{"formula": "nickel monoboride", "sg": "#63", "xc": "r2SCAN meta-GGA", "crystallographic density Dx [g/cm^3]": 7.31, "formation energy with respect to competing phases [meV atom⁻¹]": 2, "E_coh per atom [eV atom⁻¹]": 5.67, "density of states at the Fermi energy [per eV per atom]": 0.26, "expt.": "density 7.17 g/cm³ (orthorhombic, theoretical density)"}
{"formula": "Cu3Sc2Si", "sg": "#194", "xc": "r2SCAN meta-GGA", "crystallographic density Dx [g/cm^3]": 5.81, "formation energy with respect to competing phases [meV atom⁻¹]": 8, "E_coh per atom [eV atom⁻¹]": 4.53, "density of states at the Fermi energy [per eV per atom]": 0.51}
{"formula": "Mn2Ge", "sg": "#62", "xc": "r2SCAN meta-GGA", "crystallographic density Dx [g/cm^3]": 6.71, "formation energy with respect to competing phases [meV atom⁻¹]": 11, "E_coh per atom [eV atom⁻¹]": 3.61, "density of states at the Fermi energy [per eV per atom]": 0.60}
{"formula": "YBa7O8", "sg": "#225", "xc": "r2SCAN+rVV10", "crystallographic density Dx [g/cm^3]": 6.20, "formation energy with respect to competing phases [meV atom⁻¹]": 51, "E_coh per atom [eV atom⁻¹]": 5.54, "density of states at the Fermi energy [per eV per atom]": 0.17}
{"formula": "RhHf15C8N8", "sg": "#1", "xc": "r2SCAN meta-GGA", "crystallographic density Dx [g/cm^3]": 12.78, "formation energy with respect to competing phases [meV atom⁻¹]": 83, "E_coh per atom [eV atom⁻¹]": 7.68, "density of states at the Fermi energy [per eV per atom]": 0.21}
{"formula": "Cd8Ag4Y", "sg": "#139", "xc": "r2SCAN+rVV10", "crystallographic density Dx [g/cm^3]": 8.97, "formation energy with respect to competing phases [meV atom⁻¹]": 9, "E_coh per atom [eV atom⁻¹]": 2.27, "density of states at the Fermi energy [per eV per atom]": 0.45}
{"formula": "AuAg3S2", "sg": "#166", "xc": "r2SCAN meta-GGA", "crystallographic density Dx [g/cm^3]": 6.35, "formation energy with respect to competing phases [meV atom⁻¹]": 42, "E_coh per atom [eV atom⁻¹]": 3.08, "expt.": "AuAg3S2 (uytenbogaardtite, R-3c): density 8.45 g/cm³ (calculated from cell, X-ray)"}
{"formula": "Hf4YN", "sg": "#15", "xc": "r2SCAN meta-GGA", "crystallographic density Dx [g/cm^3]": 11.09, "formation energy with respect to competing phases [meV atom⁻¹]": 107, "E_coh per atom [eV atom⁻¹]": 6.38, "density of states at the Fermi energy [per eV per atom]": 0.83}
{"formula": "BeFe2", "sg": "#140", "xc": "r2SCAN meta-GGA", "crystallographic density Dx [g/cm^3]": 6.55, "formation energy with respect to competing phases [meV atom⁻¹]": 57, "E_coh per atom [eV atom⁻¹]": 4.44, "density of states at the Fermi energy [per eV per atom]": 0.50}
{"formula": "Zn8RhSi7Sb16", "sg": "#82", "xc": "HSEsol", "crystallographic density Dx [g/cm^3]": 5.39, "formation energy with respect to competing phases [meV atom⁻¹]": 126}
{"formula": "Ba3Ag2S4", "sg": "C2/m", "xc": "r2SCAN+rVV10", "crystallographic density Dx [g/cm^3]": 5.32, "formation energy with respect to competing phases [meV atom⁻¹]": 10, "E_coh per atom [eV atom⁻¹]": 4.49}
{"formula": "Ho2Te5", "sg": "Cmcm", "xc": "rev-vdW-DF2", "crystallographic density Dx [g/cm^3]": 7.90, "formation energy with respect to competing phases [meV atom⁻¹]": 4, "density of states at the Fermi energy [per eV per atom]": 0.18}
{"formula": "InMg2AgTe4", "sg": "#121", "xc": "r2SCAN meta-GGA", "crystallographic density Dx [g/cm^3]": 4.78, "formation energy with respect to competing phases [meV atom⁻¹]": 8, "E_coh per atom [eV atom⁻¹]": 2.93}
{"formula": "ThTbC", "sg": "#160", "xc": "r2SCAN+D4", "crystallographic density Dx [g/cm^3]": 9.33, "formation energy with respect to competing phases [meV atom⁻¹]": 4, "density of states at the Fermi energy [per eV per atom]": 0.29}
{"formula": "Sb3TeI4Cl3", "sg": "#156", "xc": "vdW-DF3-opt2", "crystallographic density Dx [g/cm^3]": 4.62, "formation energy with respect to competing phases [meV atom⁻¹]": 37}
{"formula": "β-strontium disilicide", "sg": "#141", "xc": "r2SCAN meta-GGA", "crystallographic density Dx [g/cm^3]": 3.50, "formation energy with respect to competing phases [meV atom⁻¹]": 11, "E_coh per atom [eV atom⁻¹]": 4.12, "density of states at the Fermi energy [per eV per atom]": 0.28, "expt.": "density 3.51 g/cm³ (α-ThSi2 type, high-pressure high-temperature synthesised form, X-ray diffraction)"}
{"formula": "Lu2BaTe4", "sg": "#62", "xc": "r2SCAN+rVV10", "crystallographic density Dx [g/cm^3]": 6.98, "formation energy with respect to competing phases [meV atom⁻¹]": -43, "E_coh per atom [eV atom⁻¹]": 4.81}
{"formula": "YFe2Al", "sg": "P63/mmc", "xc": "r2SCAN meta-GGA", "crystallographic density Dx [g/cm^3]": 5.71, "formation energy with respect to competing phases [meV atom⁻¹]": 50, "E_coh per atom [eV atom⁻¹]": 4.45, "density of states at the Fermi energy [per eV per atom]": 0.74}
{"formula": "cubic tungsten trioxide", "case": "non-spin-polarized", "xc": "r2SCAN meta-GGA", "crystallographic density Dx [g/cm^3]": 7.04, "E_coh per atom [eV atom⁻¹]": 6.39, "expt.": "WO3 (P21/c): density 7.1369 g/cm³ (specific gravity), cohesive energy 2439.8 kJ/mol, or 6.3217 eV per atom (standard enthalpy of atomisation at 298 K)"}
{"formula": "AlTi3N", "sg": "#63", "xc": "DFT-LDA", "crystallographic density Dx [g/cm^3]": 4.64, "formation energy with respect to competing phases [meV atom⁻¹]": -14, "density of states at the Fermi energy [per eV per atom]": 0.59}
{"formula": "K3I2Br", "sg": "#164", "xc": "r2SCAN meta-GGA", "crystallographic density Dx [g/cm^3]": 3.00, "formation energy with respect to competing phases [meV atom⁻¹]": 6, "E_coh per atom [eV atom⁻¹]": 2.86}
{"formula": "ScZr2N3", "sg": "C2/m", "xc": "r2SCAN meta-GGA", "crystallographic density Dx [g/cm^3]": 6.31, "formation energy with respect to competing phases [meV atom⁻¹]": 5, "E_coh per atom [eV atom⁻¹]": 7.01, "density of states at the Fermi energy [per eV per atom]": 0.27}
{"formula": "lithium platinate", "sg": "#70", "case": "non-spin-polarized", "xc": "r2SCAN meta-GGA", "crystallographic density Dx [g/cm^3]": 7.65, "E_coh per atom [eV atom⁻¹]": 4.39}
{"formula": "HfTiCu", "sg": "P4/nmm", "xc": "r2SCAN meta-GGA", "crystallographic density Dx [g/cm^3]": 9.55, "formation energy with respect to competing phases [meV atom⁻¹]": 11, "E_coh per atom [eV atom⁻¹]": 5.12, "density of states at the Fermi energy [per eV per atom]": 0.48}